Simulation summary

According to r2SCAN+rVV10, La3AsS2 (Immm) has a states at the Fermi level per eV per atom of its element (La 5d) of 0.62, a states at the Fermi level per eV per atom of its element (La 4f) of 0.13, a states at the Fermi level per eV per atom of its element (As 4s) of 0.002, a states at the Fermi level per eV per atom of its element (As 4p) of 0.089 and a states at the Fermi level per eV per atom of its element (S 3p) of 0.050.
At the r²SCAN level, the Ti-Ta-Nb compound Ti3TaNb4 (Immm) shows a states at the Fermi level per eV per atom of its element (Ti 3d) of 1.39, a states at the Fermi level per eV per atom of its element (Ta 5d) of 1.12 and a states at the Fermi level per eV per atom of its element (Nb 4d) of 1.04.
At the r²SCAN level, the La-Cu-Al compound La2Cu4Al5 (Fmmm) shows a states at the Fermi level per eV per atom of its element (La 5d) of 0.63, a states at the Fermi level per eV per atom of its element (La 4f) of 0.065, a states at the Fermi level per eV per atom of its element (Cu 3d) of 0.081 and a states at the Fermi level per eV per atom of its element (Al 3p) of 0.30.
At the r²SCAN level, the strontium calcium silver germanide SrCaAgGe (F-43m) shows a states at the Fermi level per eV per atom of its element (Sr 4d) of 0.47, a states at the Fermi level per eV per atom of its element (Ca 3d) of 0.42, a states at the Fermi level per eV per atom of its element (Ag 4d) of 0.048, a states at the Fermi level per eV per atom of its element (Ge 4s) of 0.016 and a states at the Fermi level per eV per atom of its element (Ge 4p) of 0.91.
At the r²SCAN level, Sr2Pd4Ge3As (P-4m2) shows a states at the Fermi level per eV per atom of its element (Sr 4d) of 0.37, a states at the Fermi level per eV per atom of its element (Pd 4d) of 0.29, a states at the Fermi level per eV per atom of its element (Ge 4s) of 0.055, a states at the Fermi level per eV per atom of its element (Ge 4p) of 0.58, a states at the Fermi level per eV per atom of its element (As 4s) of 0.038 and a states at the Fermi level per eV per atom of its element (As 4p) of 0.32.
According to r²SCAN, the Pr-Cu-Sn compound Pr3Cu4Sn4 (Immm) has a states at the Fermi level per eV per atom of its element (Pr 5d) of 0.34, a states at the Fermi level per eV per atom of its element (Cu 3d) of 0.069, a states at the Fermi level per eV per atom of its element (Sn 5s) of 0.011 and a states at the Fermi level per eV per atom of its element (Sn 5p) of 0.20.
According to r²SCAN, Sc2CrGaC (P4/mmm) has a states at the Fermi level per eV per atom of its element (Sc 3d) of 0.47, a states at the Fermi level per eV per atom of its element (Cr 3d) of 0.67, a states at the Fermi level per eV per atom of its element (Ga 4s) of 0.028, a states at the Fermi level per eV per atom of its element (Ga 4p) of 0.31 and a states at the Fermi level per eV per atom of its element (C 2p) of 0.16.
At the r²SCAN level, La2IrGe2 (C2/m) shows a states at the Fermi level per eV per atom of its element (La 5d) of 0.67, a states at the Fermi level per eV per atom of its element (La 4f) of 0.086, a states at the Fermi level per eV per atom of its element (Ir 5d) of 0.56, a states at the Fermi level per eV per atom of its element (Ge 4s) of 0.018 and a states at the Fermi level per eV per atom of its element (Ge 4p) of 0.45.
At the r²SCAN level, the Y-Mg-Al compound Y3MgAl2 (P4/mmm) shows a states at the Fermi level per eV per atom of its element (Y 4d) of 0.74 and a states at the Fermi level per eV per atom of its element (Al 3p) of 0.20.
According to r²SCAN, the hafnium nickel germanide Hf6Ni16Ge7 (Fm-3m) has a states at the Fermi level per eV per atom of its element (Hf 5d) of 0.57, a states at the Fermi level per eV per atom of its element (Ni 3d) of 0.51, a states at the Fermi level per eV per atom of its element (Ge 4s) of 0.027 and a states at the Fermi level per eV per atom of its element (Ge 4p) of 0.28.
At the r²SCAN level, HfRu6P4 (P-6m2) shows a states at the Fermi level per eV per atom of its element (Hf 5d) of 0.16, a states at the Fermi level per eV per atom of its element (Ru 4d) of 0.52 and a states at the Fermi level per eV per atom of its element (P 3p) of 0.11.
According to r²SCAN, Hf2MoGa (P4/mmm) has a states at the Fermi level per eV per atom of its element (Hf 5d) of 0.44, a states at the Fermi level per eV per atom of its element (Mo 4d) of 0.73, a states at the Fermi level per eV per atom of its element (Ga 4s) of 0.011 and a states at the Fermi level per eV per atom of its element (Ga 4p) of 0.30.
According to r²SCAN, the W-Ni-Pt compound WNiPt14 (P4/mmm) has a states at the Fermi level per eV per atom of its element (W 5d) of 0.78, a states at the Fermi level per eV per atom of its element (Ni 3d) of 1.07 and a states at the Fermi level per eV per atom of its element (Pt 5d) of 1.03.
At the r²SCAN level, SrAuZn2Al (Imm2) shows a states at the Fermi level per eV per atom of its element (Sr 4d) of 0.78, a states at the Fermi level per eV per atom of its element (Au 5d) of 0.089, a states at the Fermi level per eV per atom of its element (Zn 3d) of 0.010 and a states at the Fermi level per eV per atom of its element (Al 3p) of 0.67.
At the r2SCAN+rVV10 level, the lanthanum iron carbide LaFeC (Fmmm) shows a states at the Fermi level per eV per atom of its element (La 5d) of 0.41, a states at the Fermi level per eV per atom of its element (La 4f) of 0.045, a states at the Fermi level per eV per atom of its element (Fe 3d) of 0.47 and a states at the Fermi level per eV per atom of its element (C 2p) of 0.057.
At the r²SCAN level, the Y-Ni-Be compound YNi3Be2 (P6/mmm) shows a states at the Fermi level per eV per atom of its element (Y 4d) of 0.48 and a states at the Fermi level per eV per atom of its element (Ni 3d) of 0.37.
At the r²SCAN level, the nickel rhodium boride NiRh2B2 (C2/c) shows a states at the Fermi level per eV per atom of its element (Ni 3d) of 0.57, a states at the Fermi level per eV per atom of its element (Rh 4d) of 0.82 and a states at the Fermi level per eV per atom of its element (B 2p) of 0.15.
At the r²SCAN level, the rhodium thallium sulfide Rh3Tl2S2 (R-3m) shows a states at the Fermi level per eV per atom of its element (Rh 4d) of 0.79, a states at the Fermi level per eV per atom of its element (Tl 6s) of 0.14, a states at the Fermi level per eV per atom of its element (Tl 6p) of 0.34 and a states at the Fermi level per eV per atom of its element (S 3p) of 0.28.
At the r2SCAN+rVV10 level, the tantalum vanadium sulfide TaV2S6 (P-1) shows a states at the Fermi level per eV per atom of its element (Ta 5d) of 0.31, a states at the Fermi level per eV per atom of its element (V 3d) of 0.26 and a states at the Fermi level per eV per atom of its element (S 3p) of 0.063.
At the r²SCAN level, Sr8Ca3 (C2/m) shows a states at the Fermi level per eV per atom of its element (Sr 4d) of 0.72 and a states at the Fermi level per eV per atom of its element (Ca 3d) of 0.44.
According to r²SCAN, Ti8Ga4CN3 (P-3m1) has a states at the Fermi level per eV per atom of its element (Ti 3d) of 0.71, a states at the Fermi level per eV per atom of its element (Ga 4s) of 0.011, a states at the Fermi level per eV per atom of its element (Ga 4p) of 0.13, a states at the Fermi level per eV per atom of its element (C 2p) of 0.024 and a states at the Fermi level per eV per atom of its element (N 2p) of 0.027.
According to r²SCAN, La3NiGa3Ge2 (P-62m) has a states at the Fermi level per eV per atom of its element (Ge 4p) of 0.21.
According to r²SCAN, Ti4C2PS (P-6m2) has a states at the Fermi level per eV per atom of its element (Ti 3d) of 0.67, a states at the Fermi level per eV per atom of its element (C 2p) of 0.058, a states at the Fermi level per eV per atom of its element (P 3p) of 0.19 and a states at the Fermi level per eV per atom of its element (S 3p) of 0.060.
According to r²SCAN, the erbium iridium boride ErIr3B2 (P6/mmm) has a states at the Fermi level per eV per atom of its element (Er 5d) of 0.18, a states at the Fermi level per eV per atom of its element (Ir 5d) of 0.33 and a states at the Fermi level per eV per atom of its element (B 2p) of 0.13.
According to r²SCAN, the Y-Ni compound Y5Ni (C2/m) has a states at the Fermi level per eV per atom of its element (Y 4d) of 0.76 and a states at the Fermi level per eV per atom of its element (Ni 3d) of 0.41.
At the r²SCAN level, the La-Ni-Au-Ga compound La2Ni3AuGa4 (P-4m2) shows a states at the Fermi level per eV per atom of its element (La 5d) of 0.90, a states at the Fermi level per eV per atom of its element (La 4f) of 0.090, a states at the Fermi level per eV per atom of its element (Ni 3d) of 0.63, a states at the Fermi level per eV per atom of its element (Au 5d) of 0.15, a states at the Fermi level per eV per atom of its element (Ga 4s) of 0.051 and a states at the Fermi level per eV per atom of its element (Ga 4p) of 0.61.
At the r²SCAN level, the Nb-Fe-Co-Al compound Nb3Fe5Co3Al (P3m1) shows a states at the Fermi level per eV per atom of its element (Nb 4d) of 1.42, a states at the Fermi level per eV per atom of its element (Fe 3d) of 0.52, a states at the Fermi level per eV per atom of its element (Co 3d) of 1.15 and a states at the Fermi level per eV per atom of its element (Al 3p) of 0.26.
At the r²SCAN level, Y2InGa9 (P4/mmm) shows a states at the Fermi level per eV per atom of its element (Y 4d) of 0.52, a states at the Fermi level per eV per atom of its element (In 5s) of 0.18, a states at the Fermi level per eV per atom of its element (In 5p) of 0.18, a states at the Fermi level per eV per atom of its element (Ga 4s) of 0.11 and a states at the Fermi level per eV per atom of its element (Ga 4p) of 0.29.
At the r²SCAN level, the Ba-Pd-Al compound Ba3Pd4Al4 (Cmcm) shows a states at the Fermi level per eV per atom of its element (Ba 5d) of 0.58, a states at the Fermi level per eV per atom of its element (Pd 4d) of 0.17 and a states at the Fermi level per eV per atom of its element (Al 3p) of 0.58.
At the r²SCAN level, the Ag-Au-Zn compound Ag2Au7Zn2 (P-1) shows a states at the Fermi level per eV per atom of its element (Ag 4d) of 0.039, a states at the Fermi level per eV per atom of its element (Au 5d) of 0.071 and a states at the Fermi level per eV per atom of its element (Zn 3d) of 0.004.
At the r²SCAN level, the lanthanum copper aluminum silicide LaCuAl2Si (I4mm) shows a states at the Fermi level per eV per atom of its element (La 5d) of 0.38, a states at the Fermi level per eV per atom of its element (La 4f) of 0.11, a states at the Fermi level per eV per atom of its element (Cu 3d) of 0.052, a states at the Fermi level per eV per atom of its element (Al 3p) of 0.14 and a states at the Fermi level per eV per atom of its element (Si 3p) of 0.27.
At the r²SCAN level, CaAgZn (C2/m) shows a states at the Fermi level per eV per atom of its element (Ca 3d) of 0.57, a states at the Fermi level per eV per atom of its element (Ag 4d) of 0.033 and a states at the Fermi level per eV per atom of its element (Zn 3d) of 0.005.